Calculated properties

Task: estimate the HSE06 result for a Ru-on-Hf substitution in monoclinic hafnium oxide (charge 0, spin 1, about C1 symmetry, nucleus: O with 1 Ru at 2.11 Å and 3 Hf at 2.15 to 2.27 Å, 2.11 Å from the atom with the most spin).
Answer: ¹⁷O HFC principal value Aii (lowest in magnitude) -1.64 MHz, ¹⁷O A-tensor eigenvalue of intermediate magnitude -7.06 MHz, principal component of A(¹⁷O) with the largest absolute value -10.7 MHz and core-polarisation term of the isotropic ¹⁷O HFCC 2.55 MHz

Task: estimate the HSE06 result for a Mg-on-Al substitution paired with a vacancy on the O sublattice in alpha-alumina (R3̄c, #167) (charge 0, spin 1/2, about C1 symmetry, nucleus: O with 4 Al at 1.88 to 1.96 Å, 4.2 Å from the atom with the most spin).
Answer: ¹⁷O HFC principal value Aii (lowest in magnitude) -23.1 MHz, ¹⁷O A-tensor eigenvalue of intermediate magnitude -23.1 MHz, principal component of A(¹⁷O) with the largest absolute value -37.7 MHz and core-polarisation term of the isotropic ¹⁷O HFCC 3.36 MHz

Q: What does HSE06 give for an Au-on-Si substitution in quartz (silica) (P3₂21, #154) (charge +1, spin 1, about C1 symmetry, nucleus: O with 1 Si at 1.65 Å and 1 Au at 1.87 Å, 1.87 Å from the atom with the most spin, the higher in isotropic coupling's size of 2 such)?
A: The ¹⁷O HFC principal value Aii (lowest in magnitude) is 16.2 MHz, the ¹⁷O A-tensor eigenvalue of intermediate magnitude is 18.3 MHz, the principal component of A(¹⁷O) with the largest absolute value is -72.2 MHz and the core-polarisation term of the isotropic ¹⁷O HFCC is 25.7 MHz.

Task: estimate the HSE06 result for Al on Zn's site next to N on O's site in InGaZnO4 (P2/m) (Ga and Zn ordered in rows, charge +1, spin 1/2, on the O site with 2 Ga and 2 Zn at a mean 2.03 Å, about Cs symmetry, nucleus: O with 1 Al at 1.84 Å and 3 In at 2.22 to 2.23 Å, 2.7 Å from the atom with the most spin).
Answer: ¹⁷O HFC principal value Aii (lowest in magnitude) -3.99 MHz, ¹⁷O A-tensor eigenvalue of intermediate magnitude -4.05 MHz, principal component of A(¹⁷O) with the largest absolute value -22.6 MHz and core-polarisation term of the isotropic ¹⁷O HFCC 4.97 MHz

Q: What does HSE06 give for a vacancy of Ga next to interstitial H in beta-Ga2O3 (C2/m) (charge -1, spin 1/2, on the Ga site with 4 O at a mean 1.84 Å, about Cs symmetry, nucleus: O with 4 Ga at 1.87 to 2.09 Å, 2.74 Å from the atom with the most spin, mean of 2 alike)?
A: The ¹⁷O HFC principal value Aii (lowest in magnitude) is 0.45 MHz, the ¹⁷O A-tensor eigenvalue of intermediate magnitude is 0.57 MHz, the principal component of A(¹⁷O) with the largest absolute value is -13.9 MHz and the core-polarisation term of the isotropic ¹⁷O HFCC is 3.72 MHz.